DFT results

Crystal, Space group, Case, Theory, Remark, Result, experimental value
Sn₄Ni₂Ag, R3̄m, -, r²SCAN, -, energy of formation -0.1 eV/atom, -
scheelite lutetium orthovanadate, -, +2.25% shear strain between [001] and [100], B3LYP, -, theoretical band gap 4.4 eV, unstrained LuVO4 (I41/amd): band gap = 3.8 eV (single crystal)
CuIrS₄, Cmmm, -, GGA-PBEsol, -, volume 17 Å³/atom, -
CuLaPO, R3̄m, -, WC, -, density of states within about 0.2 eV of the Fermi level 0.473 states/eV per atom, -
TlScF6, R-3, -, SCAN, doubtful, hole mass (harmonic mean over directions) 5.545 m_e, -
B2 IrHf, -, -, HSE, -, theoretical band gap 0.0 eV, -
ordered ZnSiAs₁.₅Sb₀.₅, C2, -, GGA-PBEsol, -, bulk modulus 70 GPa, -
HfMn2Cu3, P4/mmm, -, GGA-PBEsol, -, density 9.772 g/cm³; mean distance to the nearest neighbour 2.561 Å; lattice constant a 3.026 Å; lattice constant c 8.889 Å; mean distance from the Cu site to its first shell of neighbours 2.739 Å, -